First-principles data

Si dangling bond (backed by two Si and one O) with added O near the interface of HfO2/SiO2 on Si(001), 0.5 Å deep in Si, interface 4, bottom Si(001)/SiO2 interface by HSE06 (remark: one site in one model; the site was built around H, so may be tight; a lower structure may be missing; not checked against measurements) → binding energy of O relative to a free O atom (positive if bound), charge state 0 before and after binding 5.40 eV
Si dangling bond (backed by three C) with added O near the interface of nitrided SiO2 on the polar faces of 4H-SiC, 0.7 Å from interface 1 into the 4H-SiC, Si-face (0001) 4H-SiC in contact with nitrided SiO2 by HSE06 (remark: one site in one model; the site was built around H, so may be tight; a lower structure may be missing; the passivant also bonds to other atoms; a nearby site is lower; a lower state of another sort isn't counted; not checked against measurements) → binding energy of O relative to a free O atom (positive if bound), charge state +1 before and after binding 3.13 eV
SiO2/Si0.75Ge0.25(001) strained to Si, Si dangling bond (backed by two Si and one Ge, a model of the Pb1 centre) with added O near the interface, 1.0 Å from interface 1 on the Si0.75Ge0.25 side by HSE06 (remark: one site in one model; the site was built around H, so may be tight; a lower structure may be missing; the passivant also bonds to other atoms; its rebonding leaves an atom further out short of a bond; its depth differs with its charge; not checked against measurements) → binding energy of O relative to a free O atom (positive if bound), charge state +1 before and after binding 6.98 eV, binding energy of O relative to a free O atom (positive if bound), charge state 0 before and after binding 6.88 eV, binding energy (BE) relative to gas-phase atomic O (E_F − E_VBM = 0 in Si0.75Ge0.25, positive means bound) 6.88 eV, E_b vs. free O atom (E_F = E_v + E_g/2 in Si0.75Ge0.25, > 0 if bound) 6.88 eV